Computed values

SevenNet-l3i5 (machine-learned potential) run on ordered In0.6Ga0.4Sb (space group I-4m2) finished: lowest optical phonon at the zone centre (negative if imaginary) = 29.71 cm⁻¹